formula	system	theory	remark	energy change from the stoichiometric interface (relative to N2 at 0 K, uncorrected) [eV per N removed]
a shorted capacitor of wurtzite Al0.67Sc0.33N (0001) between Ru(0001) electrodes	8 cation planes thick, ordered alloy with zigzag chains of the rarer cation, hcp Ru strained to fit the film, abrupt single-domain model, with 1/3 N removed for each outermost cation at its top interface, polarized away from the top interface	PBEsol on r2SCAN+rVV10 geometries	not checked against measurements; includes any change in the interface's reconstruction	1.77